First-principles data

Ba9Sc2Si6O24 in R-3, no. 148 by r2SCAN → energy separation between the two highest valence bands 0.00 eV
C3H7N2NaO5 in P2_12_12_1, no. 19 by r2SCAN+rVV10 shifted to the HSE06 gap → refractive index for 589 nm light polarised parallel to the a-axis 1.63, refractive index along the b axis at 589 nm 1.60, index of refraction along c at a wavelength of 589 nm 1.55
vanadium tungsten silicide V2WSi2 in P4/mbm, no. 127 by r2SCAN → real part of the dielectric constant at a wavelength of 633 nm 0.90, imaginary permittivity ε″ at 633 nm 19
cesium rubidium hafnium oxide CsRbHfO3 in Cmcm, no. 63 by r2SCAN → electron density-of-states effective mass 0.43 mₑ, conduction band effective density of states Nc at room temperature 7.1e+18 per cm³, energy distance from the lowest conduction band to the next 1.09 eV, hole effective mass mp* 3.1 mₑ, density-of-states mass md* for holes 6.3 mₑ, effective density of states in the valence band at room temperature 4e+20 per cm³
sodium zinc ruthenium oxide Na3Zn2RuO6 in C2/m, no. 12 by r2SCAN → conduction-band effective mass along b 1.5 mₑ, electron effective mass along a 4.2 mₑ
BaYAgSe3 in Cmcm by r2SCAN+rVV10 → elastic stiffness constant C11 101 GPa, elastic stiffness constant C12 36.1 GPa, elastic stiffness constant C13 26.1 GPa, elastic stiffness constant C22 74.8 GPa, elastic stiffness constant C23 29.7 GPa, elastic stiffness constant C33 98.9 GPa
thallium dysprosium selenide TlDySe2 in R-3m, no. 166 by r2SCAN+rVV10 → mn* parallel to the (001) plane 0.52 mₑ, electron effective mass along c 2.9 mₑ
Y5ZrCu4 intermetallic in P4/mmm, no. 123 by r2SCAN → ⟨V_Bader⟩(Y) 17.5 Å³, ⟨V_Bader⟩(Zr) 34.2 Å³, ⟨V_Bader⟩(Cu) 24.9 Å³